First-principles data

GW (G0W0 from r²SCAN) gives B4P3As (space group R3m) a computed E_gap of 1.74 eV.

AM05 predicts that In2 Mg3 O6 (space group R3m) (remark: doubtful) has a harmonic average of the effective mass of holes over crystal directions of 2.539 mₑ.

HSE06 gives B1 Ta2 (space group I4/mcm) (+4.5% (001) biaxial strain) a N(E) within ~0.2 eV of E_F of 0.374 states/eV per atom.

HSE06 predicts that Ge1 O4 Si1 (space group P21) has a cell length a of 5.092 Å, a length of lattice vector b of 5.080 Å, a unit cell dimension c of 14.27 Å, a crystallographic density D_x of 2.963 g/cm^3, a ⟨d_NN⟩ of 1.662 Å and a lattice parameter β (conventional cell) of 90.02 deg.

PBEsol predicts that BaSrAg2PSb (space group Imm2) has an E_form of -0.74 eV/atom.

r2SCAN gives Ba1 Bi1 Br1 Ca1 (space group R-3m) (lattice parameters set to BaCaSbBr values) a ⟨d_NN⟩ of 3.212 Å and an avg. NN distance at the Bi site (4 neighbors) of 3.199 Å.

PBEsol gives Mn1 Ni2 Pt2 Ru1 (space group P2/m) a magnetic moment of 0.00 Bohr magnetons per atom.

r²SCAN+rVV10 predicts that PtSnSe3 (space group P-1) (P-1 order) has an E_form of -0.40 eV/atom.

LDA predicts that Mo2 Re2 S5 Te3 (space group P3m1) has a N(E) within ~0.4 eV of E_F of 0.451 states/eV per atom.

PBEsol predicts that C40 NbSi2 (space group P6222) has an E_form of -0.66 eV/atom. Experimentally, it has a formation enthalpy of -134.2 kJ/mol.

r²SCAN+rVV10 predicts that Cl4 H2 Si2 (space group P21/c) (under 6 GPa) has an atomic volume of 17.2 A^3/atom.

r²SCAN+SOC gives Np1 S2 (space group P4/nmm) a magnetic moment of 1.17 Bohr magnetons per atom.